Calculated properties

HSE06 on r2SCAN geometries run on In-Ga-Zn oxide (amorphous, 1:3:6 metal atomic ratio), Zn atom (bonded to 4 O; 3.70 Å from the defect) at an O vacancy with one H 2.5 Å away (charge -1; as H on metal; the missing O was bonded to 1 Ga and 2 Zn; the metals nearest to the vacant site are Zn at 1.3 Å, Ga at 1.7 Å, Ga at 2.8 Å, Zn at 2.9 Å and Zn at 3.4 Å) (remark: such values missed their lab check; a learned potential made the glass; metals trap two of the electrons, and in HSE06 such forms are almost never as stable as charge +1) finished: ⁶⁷Zn quadrupole coupling constant (C_Q) = 32.2 MHz
r2SCAN+rVV10 run on Mo(110) with no preadsorbed species, band of the Mo-C stretch of CH3 bonded to In and Mo (one mode per cell) at the reacting site after the step InMe3 → InMe2* + Me*, 1.1 nm² surface cell (remark: not checked against measurements; the product may have lower forms) finished: per-cell infrared absorption intensity for light polarized normal to the surface = 5.5 km/mol